CoNi2Ga3Ge(0001) (space group R-3m, no. 166) by DFT-r2SCAN -> work function Φ 5.03 eV
Sc4Cu7Be(10-10) (space group P-3m1, no. 164) by DFT-r2SCAN -> work function Φ 3.42 eV
Sc2HfWReOs3(11-20) (space group R3m, no. 160) by DFT-r2SCAN -> work function Φ 4.42 eV
MnFe3Ga (space group P21/m), (21-1) surface by DFT-r2SCAN -> work function Φ 4.51 eV
Th4Ge3Bi(010) (space group Pmmm, no. 47) by r2SCAN+rVV10 -> work function Φ 3.83 eV
HfMo2O6(100) (space group P21/c, no. 14) by DFT-r2SCAN -> work function Φ 3.39 eV
Ta2FeCoSiSb (space group Pmn21), (010) surface, no spin by r2SCAN+rVV10 -> work function Φ 4.36 eV
Ti2RuOs (space group Fm-3m), (210) surface by DFT-r2SCAN -> work function Φ 3.99 eV
CsCl-type RhIn (space group Pm-3m), (211) surface by r2SCAN+rVV10 -> work function Φ 4.58 eV
Ta4FeSi(310) (space group P4/mcc, no. 124) by DFT-r2SCAN -> work function Φ 4.22 eV
Sr2HgBi(311) (space group P4/mmm, no. 123) by r2SCAN+rVV10 -> work function Φ 2.83 eV
BaCuSi(130) (space group C2/m, no. 12) by DFT-r2SCAN -> work function Φ 2.86 eV
Y4Sb3O(001) (space group P4/nmm, no. 129) by DFT-r2SCAN -> work function Φ 3.83 eV
CuV4S8(100) (space group F-43m, no. 216) by DFT-r2SCAN -> work function Φ 5.71 eV
Zr2ZnGa5(116) (space group I-4m2, no. 119) by DFT-r2SCAN -> work function Φ 4.12 eV
Li3Ta8Ru3Ir5Sn3Ge5(11-20) (space group R3m, no. 160) by DFT-r2SCAN -> work function Φ 3.78 eV